Calculated properties

gaseous MgH2, name: magnesium dihydride; PBE0-D3(BJ)//ωB97X-D3(BJ) (remark: not checked against measurements); vertical IP 9.57 eV; IP_ad (cation is a complex of weakly interacting fragments) 7.32 eV
uncovered (110) face of tungsten, C atom (in CH3; bonded to 3 H, and to 3 W of the surface) of reacted SiMe2(NMe2)2 (split into C5H15N2Si (on W) and CH3 (on W)), 0.88 nm⁻² coverage; r2SCAN ΔSCF on r2SCAN+rVV10 geometries (remark: its lab check passed, but had no case like this; other products may be lower); BE(C 1s) relative to the Fermi edge with single-line experimental calibration 284.50 eV
ZnO, pair made of an Ag-for-Zn substitution and H in an interstitial position, charge 0, atom: Ag with 1 H at 1.96 Å, 3 O at 2.18 to 2.20 Å and 2 Zn at 2.82 Å, part of the defect; PBEsol ΔSCF on r2SCAN geometries (remark: such values missed their lab check, which had only other elements); Ag 3d core-level binding energy shift relative to substitutional Ag on the Zn site in charge state -1 1.45 eV
clean Pt(111) single-crystal surface, ordered monolayer of the thiol C8H18S (R-SH → RS* + ½ H2, R = octyl); r2SCAN+rVV10 on rev-vdW-DF2 geometries (remark: not checked against measurements; a small difference, which magnifies errors); incremental reaction energy per added molecule (3.75 → 4.28 nm⁻², negative if exothermic) -1.6 eV; incremental reaction energy per added molecule (4.28 → 5.00 nm⁻², negative if exothermic) -1.4 eV
amorphous phase of InGaZnO4 (270 K/ps quench), O atom (bonded to 1 Ga and 3 Zn; 2.72 Å from the defect) at interstitial H (charge -1; as a hydroxyl; nearest metals Ga at 2.5 Å, Ga at 2.6 Å, Zn at 2.6 Å, Ga at 2.8 Å and Zn at 2.9 Å); HSE06 on r2SCAN geometries (remark: such values missed their lab check; a learned potential made the glass; it may ionize in a larger cell; metals trap two of the electrons, and in HSE06 such forms are almost never as stable as charge +1); ¹⁷O C_Q 2.68 MHz
gaseous LaBr, name: lanthanum monobromide; B2GP-PLYP-D3(BJ)//ωB97X-D3(BJ) (remark: a ground state's spin is unsure); ΔE_elec(triplet − singlet) 0.09 eV
gaseous Mn(iPrCp)2; PBE0-D3(BJ) (remark: a ground state's spin is unsure); energy of the sextet relative to the doublet -19.8 kJ/mol
amorphous phase of In-Ga-Zn-O with 1:3:6 cation stoichiometry, O atom (bonded to 1 Ga and 3 Zn; 2.46 Å from the defect) at an O vacancy (charge 0; the missing O was bonded to 1 Ga and 2 Zn; nearest metals Ga at 1.5 Å, Zn at 1.6 Å, Zn at 2.6 Å, Ga at 2.9 Å and Zn at 3.7 Å); r2SCAN (remark: such values missed their lab check; a learned potential made the glass; includes a lasting rearrangement of the glass); ¹⁷O C_Q 1.17 MHz; asymmetry parameter η of the electric field gradient tensor 0.60
one Cu atom on free-standing pristine hexagonal bilayer SiO2; rev-vdW-DF2 on r2SCAN+rVV10 geometries (remark: not checked against measurements; a trap on the path costs more to leave); through-sheet diffusion barrier from where the atom lands 0.23 eV
4H-SiC in P63mc, interstitial H, in its lowest form at each charge; DD-r2SCAN (remark: not checked against measurements); defect relaxation volume in charge state -1 at EF = E_VBM 2.6 Å³; charge-state -1 relaxation volume, Fermi level pinned to the conduction band edge 2.2 Å³; dE_f/dε_∥ ((001) biaxial strain, tension positive, charge state -1, EF = E_VBM) -32 meV/%; strain sensitivity of the charged-state formation energy at the VBM, q = -1, uniaxial tensile stress along [100], signed per unit tensile strain -13 meV/%
isolated Cl⁰–Rh⁰ atom pair, lowest electronic state found, classical scattering, repulsive part of the potential, vs. center-of-mass energy; scalar-relativistic ωB97M-V (remark: not checked against measurements); transport cross section at 100 eV 3.70 Å²; transport cross section at 300 eV 2.35 Å²; transport cross section at 1000 eV 1.25 Å²; transport cross section at 3000 eV 0.609 Å²
diamond cubic Si in Fd-3m, S on Si's site next to interstitial F, in its lowest form at each charge; HSE06 (remark: it may have changed its form); E_f(ε) − E_f(0) for charge state q = +1 with EF at the VBM, biaxial strain ε = -2% in the (001) plane, most favorable orientation 205 meV; E_f(ε) − E_f(0) for charge state q = +1 with EF at the VBM, biaxial strain ε = +2% in the (001) plane, most favorable orientation -54 meV; strain-induced shift in formation energy for the lowest-energy defect orientation, uniaxial stress along [110], +1% strain, q = +1, EF = E_VBM -88 meV